gamma-Ti3O5 in C2/c / DFT-r2SCAN / formation energy: -3.23 eV/atom [expt.: Ti3O5 (C2/m): formation enthalpy -2459.4 kJ/mol (298 K)]
SiAsS in P-1 / r2SCAN+rVV10 / formation energy: -0.36 eV/atom
ε-In2S3 / r2SCAN+rVV10 / formation energy: -0.76 eV/atom [expt.: In2S3 (I41/amd): formation enthalpy -82.8 kcal/mol, or -0.718 eV/atom (Knudsen mass spectrometry)]
rubidium tin sulfide Rb2Sn2S3 in P2_1/c / r2SCAN+rVV10 / formation energy: -0.93 eV/atom
intermetallic Ca8PbBi5 in I-4 / r2SCAN+rVV10 / formation energy: -0.96 eV/atom
NbZrO4F in P222_1 / DFT-HSE06 / formation energy: -3.21 eV/atom
zinc molybdenum oxide Zn2Mo3O8 in P6_3mc / r2SCAN+U / formation energy: -1.85 eV/atom
ordered Cd0.75Zn0.25S in P-43m / DFT-r2SCAN / formation energy: -0.84 eV/atom
MgZnS2 in Pna21 / r2SCAN+rVV10 / formation energy: -1.30 eV/atom
lanthanum iridium arsenide LaIr2As2 in P4/nmm / DFT-r2SCAN / formation energy: -0.89 eV/atom
potassium chromium oxide K2CrO3 in C2/c / r2SCAN+U / formation energy: -2.03 eV/atom
strontium copper oxide Sr4Cu2O7 in P2_1/c / r2SCAN+U+rVV10 / formation energy: -2.24 eV/atom